{"compound": "orthorhombic Ga4PtIrSc2", "space_group": "Amm2, #38", "method": "r2SCAN", "D(E_F) with spin-orbit interaction [per eV per atom]": 0.49}
{"compound": "cubic Mn4WSc", "space_group": "F-43m, #216", "method": "r2SCAN", "D(E_F) with spin-orbit interaction [per eV per atom]": 0.92, "cohesion energy calculated with SO coupling [eV/atom]": 4.00}
{"compound": "Nb3Ir2Pt", "space_group": "P4/mmm", "method": "r2SCAN", "D(E_F) with spin-orbit interaction [per eV per atom]": 0.78, "cohesion energy calculated with SO coupling [eV/atom]": 6.79}
{"compound": "cubic Ru2MnW", "space_group": "Fm-3m, #225", "method": "r2SCAN", "D(E_F) with spin-orbit interaction [per eV per atom]": 0.24, "cohesion energy calculated with SO coupling [eV/atom]": 5.89}
{"compound": "hexagonal Sn6Fe6Lu", "space_group": "P6/mmm, #191", "method": "r2SCAN", "D(E_F) with spin-orbit interaction [per eV per atom]": 0.42}
{"compound": "monoclinic SnPt6La2", "space_group": "C2/m, #12", "method": "r2SCAN", "D(E_F) with spin-orbit interaction [per eV per atom]": 0.40}
{"compound": "tetragonal Pt12FeMg3", "space_group": "P4/mmm, #123", "method": "r2SCAN", "D(E_F) with spin-orbit interaction [per eV per atom]": 0.82, "cohesion energy calculated with SO coupling [eV/atom]": 4.99}
{"compound": "orthorhombic InCu2Pt3", "space_group": "Cmmm, #65", "method": "r2SCAN", "D(E_F) with spin-orbit interaction [per eV per atom]": 0.32}